crystal	symmetry	case	functional	E_vac − EF [eV]
RuB2	Pmmn	(100) surface, 14.3 Å film	r2SCAN	5.02